Simulation summary

Al3Ga5Se7S (space group P3m1), shear strain of +1.5% between the [11-20] and [0001] directions by HSE06+D3(BJ) -> computed min. direct gap 1.771 eV
Co2AuSn (space group P4/mmm), +1% biaxial strain in the (100) plane by LDA -> atomic volume 14 Å³ per atom
PdCuN2 (space group I-42d) by r2SCAN -> mass per unit volume 6.993 g cm⁻³, nearest-neighbor distance averaged over all atoms 1.955 Å, unit cell dimension a 4.544 Å, c 9.107 Å, ⟨d⟩ from the Cu site to its 4 NNs 1.940 Å
ScCaSeS (space group R3m) by HSE06 -> computed band gap E_g 0.0 eV
TiTa2Si2C5 (space group P3m1), P3m1-type order, 10% pairs of dissimilar atoms by r2SCAN -> ΔH_f -0.2 eV per atom
CrGeAl2 (space group I4/mmm), at 10 GPa by PBEsol+DMFT -> computed band gap E_g 0.0 eV
TiUCsTe5 (space group Pmma), ε_biax = +1.6% in the (001) plane by SevenNet-l3i5 (machine-learned potential) -> energy relative to the unstrained structure 1.836 meV/atom, average in-plane stress (tensile positive) 0.506 GPa
Mo3W (space group Fm-3m), pressure: 5 GPa by revTPSS -> atomic volume 15 Å³ per atom
In4Al2NSb5 (space group Pm) by HSE06 -> density of states within about 0.4 eV of the Fermi energy 0.101 states/eV per atom
Bi2SbGaS6 (space group R3m) by HISS+SOC -> computed min. direct gap 0.834 eV
Cu2InBSe4 (space group Aem2) by optPBE-vdW (remark: doubtful: it includes the strain energy of another functional's geometry) -> ΔE relative to the I-4 configuration 26.86 meV/atom
WTaS2Te2 (space group P3m1), ε_biax = -2.4% in the (0001) plane by HSE06+D3(BJ) -> computed band gap E_g 0.0 eV
GaZr (space group Cmcm) by r2SCAN -> mass per unit volume 6.946 g cm⁻³, nearest-neighbor distance averaged over all atoms 2.672 Å, unit cell dimension a 3.941 Å, unit-cell parameter b 10.21 Å, c 3.824 Å, ⟨d⟩ from the Ga site to its 9 NNs 2.797 Å
Pt3Co4Fe3 (space group P3m1) by EAM (force field) -> atomic volume 12 Å³ per atom
TiAu4 (space group I4/m), -1.5% uniaxial strain along [110] by r2SCAN -> c 4.016 Å, mass per unit volume 16.42 g cm⁻³, nearest-neighbor distance averaged over all atoms 2.810 Å, min. Au–1NN distance 2.801 Å, maximum distance from Au to its first-shell neighbors 3.037 Å, average lateral strain 0.601 %; vs measured: unstrained TiAu4 (D1a, I4/m): a = 6.46, c = 3.975 Å
CoSrS2 (space group P4/nmm) by PBEsol -> atomic volume 19 Å³ per atom